DFT results

At the r²SCAN level, a substitutional Al atom neighboring a substitutional Pt atom in Si (lowest-energy configuration for each charge state) shows a lowest eigenvalue of the elastic dipole tensor in charge state 0 (positive for lattice expansion) of -2.0 eV, a median of the three elastic dipole tensor eigenvalues for the defect with charge 0 (positive when the crystal tends to expand) of 0.0 eV and a largest principal value of the elastic dipole tensor in charge state 0 (positive for lattice expansion) of 8.0 eV.
According to HSE06, Sn replacing Si neighboring interstitial H in α-quartz SiO2 (lowest-energy configuration for each charge state) (remark: not checked against measurements) has a lowest of the three principal elastic dipole components, charge +1, Fermi level pinned to the VBM (positive = lattice dilation) of -1.0 eV, a second-largest principal value of the elastic dipole tensor P_ij at q = +1 with the Fermi level at the valence band edge (positive sign for expansion) of 1.4 eV and a largest elastic dipole eigenvalue at charge +1, Fermi energy at the valence-band maximum (positive if the lattice expands) of 5.3 eV.
At the r²SCAN level, Zn on Ga's site next to interstitial F in wurtzite GaN [P63mc] (in its lowest form at each charge) (remark: not checked against measurements) shows a lowest of the three principal elastic dipole components, charge -1, Fermi level pinned to the VBM (positive = lattice dilation) of 10.3 eV, a second-largest principal value of the elastic dipole tensor P_ij at q = -1 with the Fermi level at the valence band edge (positive sign for expansion) of 11.7 eV and a largest elastic dipole eigenvalue at charge -1, Fermi energy at the valence-band maximum (positive if the lattice expands) of 19.9 eV.
At the DD-r2SCAN level, Be on B's site next to Mg on B's site in BN [F-43m] (in its lowest form at each charge) (remark: not checked against measurements) shows a lowest eigenvalue of the elastic dipole tensor in charge state 0 (positive for lattice expansion) of 24.2 eV, a median of the three elastic dipole tensor eigenvalues for the defect with charge 0 (positive when the crystal tends to expand) of 32.6 eV and a largest principal value of the elastic dipole tensor in charge state 0 (positive for lattice expansion) of 37.0 eV.
At the r²SCAN level, vanadium replacing Si neighboring a missing C atom in 4H-SiC [P63mc, hexagonal] (lowest-energy configuration for each charge state) (remark: the spin is unsure; not checked against measurements) shows a lowest eigenvalue of the elastic dipole tensor in charge state 0 (positive for lattice expansion) of -10.7 eV, a median of the three elastic dipole tensor eigenvalues for the defect with charge 0 (positive when the crystal tends to expand) of -1.4 eV and a largest principal value of the elastic dipole tensor in charge state 0 (positive for lattice expansion) of 8.1 eV.
According to HSE06, F replacing O neighboring Zr replacing Hf in o-HfO2 [Pca21, orthorhombic] (lowest-energy configuration for each charge state) (remark: the supercell may bias an open shell's anisotropy; not checked against measurements) has a lowest eigenvalue of the elastic dipole tensor in charge state 0 (positive for lattice expansion) of 1.3 eV, a median of the three elastic dipole tensor eigenvalues for the defect with charge 0 (positive when the crystal tends to expand) of 4.3 eV and a largest principal value of the elastic dipole tensor in charge state 0 (positive for lattice expansion) of 9.0 eV.
At the HSE06 level, Ga replacing Mg neighboring a missing O atom in MgO (lowest-energy configuration for each charge state) (remark: the supercell may bias an open shell's anisotropy; not checked against measurements) shows a lowest eigenvalue of the elastic dipole tensor in charge state 0 (positive for lattice expansion) of 5.1 eV, a median of the three elastic dipole tensor eigenvalues for the defect with charge 0 (positive when the crystal tends to expand) of 8.6 eV and a largest principal value of the elastic dipole tensor in charge state 0 (positive for lattice expansion) of 8.6 eV.
At the DD-r2SCAN level, Rh replacing Ga in GaAs (lowest-energy configuration for each charge state) (remark: the spin is unsure) shows a lowest eigenvalue of the elastic dipole tensor in charge state 0 (positive for lattice expansion) of -4.7 eV, a median of the three elastic dipole tensor eigenvalues for the defect with charge 0 (positive when the crystal tends to expand) of 0.7 eV and a largest principal value of the elastic dipole tensor in charge state 0 (positive for lattice expansion) of 0.7 eV.
According to HSE06, Cl on O's site next to a vacancy of Al in α-Al2O3 [R-3c] (in its lowest form at each charge) (remark: not checked against measurements) has a lowest of the three principal elastic dipole components, charge -2, Fermi level pinned to the VBM (positive = lattice dilation) of 8.7 eV, a second-largest principal value of the elastic dipole tensor P_ij at q = -2 with the Fermi level at the valence band edge (positive sign for expansion) of 17.7 eV and a largest elastic dipole eigenvalue at charge -2, Fermi energy at the valence-band maximum (positive if the lattice expands) of 28.8 eV.
At the r²SCAN level, Zr replacing In neighboring interstitial O in cubic In2O3 (lowest-energy configuration for each charge state) (remark: not checked against measurements) shows a lowest of the three principal elastic dipole components, charge -1, Fermi level pinned to the VBM (positive = lattice dilation) of 4.0 eV, a second-largest principal value of the elastic dipole tensor P_ij at q = -1 with the Fermi level at the valence band edge (positive sign for expansion) of 8.6 eV and a largest elastic dipole eigenvalue at charge -1, Fermi energy at the valence-band maximum (positive if the lattice expands) of 9.2 eV.
According to r²SCAN, Sc replacing Al neighboring Zr replacing Al in AlN (lowest-energy configuration for each charge state) (remark: not checked against measurements) has a lowest of the three principal elastic dipole components, charge -1, Fermi level pinned to the VBM (positive = lattice dilation) of 6.8 eV, a second-largest principal value of the elastic dipole tensor P_ij at q = -1 with the Fermi level at the valence band edge (positive sign for expansion) of 32.7 eV and a largest elastic dipole eigenvalue at charge -1, Fermi energy at the valence-band maximum (positive if the lattice expands) of 32.9 eV.
At the DD-r2SCAN level, Fe replacing Ga neighboring interstitial H in β-Ga2O3 (lowest-energy configuration for each charge state) (remark: the pair may not be bound; the supercell may bias an open shell's anisotropy; not checked against measurements) shows a lowest of the three principal elastic dipole components, charge +2, Fermi level pinned to the VBM (positive = lattice dilation) of -0.9 eV, a second-largest principal value of the elastic dipole tensor P_ij at q = +2 with the Fermi level at the valence band edge (positive sign for expansion) of 4.2 eV and a largest elastic dipole eigenvalue at charge +2, Fermi energy at the valence-band maximum (positive if the lattice expands) of 5.4 eV.